Simulation summary

At the PBEsol+DMFT level, HfNbS4 in P-3m1 (+0.8% uniaxial strain along [1-100]) shows a highest long-lived on-site d-electron moment in the paramagnetic (PM) phase of 0.230 μ_B, a largest instantaneous d-shell magnetic moment of 1.684 μ_B and a m*/m_band of 1.171.

At the r2SCAN level, rhombohedral NiCdF₆ in R3̄ (under uniaxial strain of +2% in the [0001] direction, other dimensions fixed) (remark: doubtful) shows a directionally averaged hole effective mass (harmonic mean) of 4.237 m₀.